Calculated properties

## Ti4O (space group Pmmm), (0 1 1) facet, terminated by 2 Ti, with Ti2O2 beneath and, on the other side, terminated by 2 Ti, with Ti2O beneath
r2SCAN results
mean surface energy: 2.17 J/m²
mean tensile surface stress averaged over directions: 1.7 N/m

## Ba3Lu4O9 (space group R3), lutetium-site zirconium (ZrLu), 3a position with (x, y, z) = (0, 0, 0.3)
DD-RSH-CAM results
remark: further charges may be stable
zero phonon line (hole capture at charge 0): 5.50 eV
relaxation energy (hole capture at charge 0): 0.84 eV
mean phonon energy (hole capture at charge 0): 45 meV
lower bound on the Huang Rhys factor (hole capture at charge 0): 18.6
classical barrier to nonradiative capture (hole capture at charge 0): 6.49 eV
emission peak if radiative (hole capture at charge 0): 4.67 eV

## BaSrZn3 (space group Cmcm), (0121) facet, Ba-terminated, with Zn (out of Sr2Zn6), Ba, Sr2Zn5 (out of Sr2Zn6) and Ba beneath
r²SCAN+rVV10 results
surface energy: 0.71 J/m²

## LiNbO3-type zinc metastannate (space group R3c), tin-site aluminum (AlSn)
r²SCAN with HSE06 band edges results
zero phonon line (electron capture at charge 0): 2.18 eV
relaxation energy (electron capture at charge 0): 1.06 eV
mean phonon energy (electron capture at charge 0): 51 meV
lower bound on the Huang Rhys factor (electron capture at charge 0): 20.7
classical barrier to nonradiative capture (electron capture at charge 0): 0.30 eV
emission peak if radiative (electron capture at charge 0): 1.12 eV